{"formula": "monoclinic ZrO2", "sg": "P21/c", "case": "Ag on Zr's site, charge 0, spin 1/2, about C1 symmetry, nucleus: Zr with 7 O at 2.08 to 2.18 Å, 2.08 Å from the atom with the most spin", "xc": "PBEsol on HSE06 geometries", "remark": "a lower, rearranged state exists", "quadrupolar coupling constant of ⁹¹Zr [MHz]": -39.6, "spin density integrated over the atom's Voronoi cell [electrons]": -0.016}